Computed values

Calculations on the N-Al pair (N<sub>O</sub>–Al<sub>Ti</sub>) in anatase titania (I4<sub>1</sub>/amd) (charge +1, spin 1/2, about Cs symmetry, nucleus: Ti with 6 O at 1.82 to 2.16 Å, 3.13 Å from the atom with the most spin) with DD-PBE0 on HSE06 geometries yield a ⁴⁷Ti Fermi contact term a<sub>iso</sub> of 1.13 MHz, an axial component of the ⁴⁷Ti hyperfine tensor, (A∥ − a<sub>iso</sub>)/2 of 0.13 MHz, a C<sub>Q</sub>(⁴⁷Ti) of 28.9 MHz and a Voronoi atomic spin population ρ of 0.002 electrons.